α-cristobalite SiO2(101) with 4.9 single silanols per nm², C atom (in a molecule with no bond to the surface; bonded to 3 H and C) of intact adsorbed BuPO3H2, coverage 0.61 per nm²
functional: HSE06 ΔSCF on r2SCAN+rVV10 geometries
remark: its lab check passed, but had no case like this
C 1s core-electron binding energy (CEBE) from the adsorbate-free substrate's vacuum level on a scale anchored to one measured line: 290.37 eV